| compound | system | method | remark | result |
|---|---|---|---|---|
| amorphous In-Zn oxide (In:Zn = 1:2) | H on metal at an O vacancy holding one H (charge +1) | r2SCAN | such values missed their lab check, which had only other elements; a learned potential made the glass; some sites include a lasting rearrangement of the glass | ²H quadrupole coupling e²qQ/h (C_Q), average magnitude over 6 sites 0.043 MHz; smallest ²H NMR quadrupolar coupling magnitude C_Q in a set of 6 sites 0.028 MHz; max. absolute ²H QCC (C_Q, 6 sites) 0.054 MHz; ²H NQCC (C_Q) magnitude scatter (1σ, N = 6 sites) 0.010 MHz |
| amorphous indium gallium zinc oxide with an atomic ratio of In:Ga:Zn = 4:1:1 | H on metal at an O vacancy holding one H (charge -1; with two electrons trapped on metals) | LAK on r2SCAN geometries | such values missed their lab check, which had only other elements; a learned potential made the glass; most sites may ionize in a larger cell; some sites aren't minima in HSE06; some sites include a lasting rearrangement of the glass; most sites are probably less stable than at charge +1 | ²H quadrupole coupling e²qQ/h (C_Q), average magnitude over 10 sites 0.061 MHz; smallest ²H NMR quadrupolar coupling magnitude C_Q in a set of 10 sites 0.029 MHz; max. absolute ²H QCC (C_Q, 10 sites) 0.099 MHz; ²H NQCC (C_Q) magnitude scatter (1σ, N = 10 sites) 0.021 MHz |